First-principles data

Compound & Symmetry & Method & Result \\
\hline
Ba3RuPd4Au4 & P2 & r²SCAN & average distance d_avg from Ru to the 6 nearest atoms 2.807 Å \\
La2Ir2RuNi & C2/m & r²SCAN & average distance d_avg from Ru to the 6 nearest atoms 2.697 Å; average distance d_avg from Ir to the 6 nearest atoms 2.700 Å \\